| Crystal | Symmetry | System | Method | Remark | Result |
|---|---|---|---|---|---|
| ordered BeCd2Se0.5Te2.5 | Pmm2, no. 25 | - | DFT (PBEsol) | - | conduction-band effective mass 0.12 mₑ |
| LaRhGe3 | I4mm | - | DFT (r2SCAN) | - | volume 19.8 Å^3/atom |
| PbGe9 | Imm2, no. 44 | uniaxially strained by -4.5% along [100] | PBEsol+SOC | - | electronic DOS in a window of about ±0.2 eV centered on the Fermi energy 0.098 states/eV per atom |
| BAlN2 | Cm, no. 8 | - | DFT (PBE) | - | conduction-band effective mass 0.73 mₑ |
| FeNi4S8 | R-3m, no. 166 | - | DFT (PBE) | doubtful | density ρ 4.132 g/cc; average nearest-neighbour interatomic distance 2.288 Å; unit-cell edge length a 6.768 Å; lattice parameter c 16.63 Å; average Fe-site bond length (6 nearest neighbors) 2.423 Å |
| ilmenite-type MnGeO3 | R-3 | at 5 GPa | DFT (PBEsol) | doubtful | hole conductivity effective mass (directional harmonic mean) 2.444 mₑ |
| Pb2HgTe3 | Immm, no. 71 | - | DFT (PBE) | - | unit-cell edge length a 4.565 Å; unit-cell parameter b 6.454 Å; lattice parameter c 13.48 Å; density ρ 8.340 g/cc; average nearest-neighbour interatomic distance 3.170 Å |
| ordered Sn0.5Ge0.25Si0.25 | P-4m2, no. 115 | +1% (001) biaxial strain | PBE+D3 | - | volume 28.8 Å^3/atom |